Simulation summary

Compound	System	Theory	Remark	Surface-normal component of the infrared intensity per cell [km/mol]
amorphous SiO2 with 4.1 OH/nm²	band of the C-C stretch of CH2 bonded to C and N (mixed with the Si-O stretch of OH bonded to Si; one mode per cell) at the reacting site after the step O-H* + SiMe3(NC4H8) → O-SiMe2(NC4H8)* + CH4, cell area 1.5 nm²	r2SCAN+rVV10	not checked against measurements; one small patch, and a learned potential made the glass; the product may have lower forms	3.0